Simulation summary

Ca2MnI6, neutral Mn-on-Ca antisite (Mn_Ca) in a sheet, supercell of 36 atoms by DFT-HSE06 => calculated largest energy gap near the Fermi level 4.123 eV, calculated electronic gap between occupied and empty levels 4.123 eV, net magnetic moment of the simulation cell (spin only) 25 μB, highest spin moment of any atom 4.565 μB
orthorhombic BeSiN2 in Pna21, Na substituting for Si, 1 in 8 by DFT-r2SCAN => calculated largest energy gap near the Fermi level 4.365 eV, calculated electronic gap between occupied and empty levels 0.264 eV
AlAsSe3 in C2/m, Te substituting for Se (next to 2 Al and 1 As), 1 in 18 by DD-PBE0 => calculated largest energy gap near the Fermi level 1.259 eV, calculated electronic gap between occupied and empty levels 1.259 eV
SnGeTe2, Sb substituting for Te (5-fold site) in a sheet, 1 in 18 by DFT-HSE06 => calculated largest energy gap near the Fermi level 0.954 eV, calculated electronic gap between occupied and empty levels 0.000 eV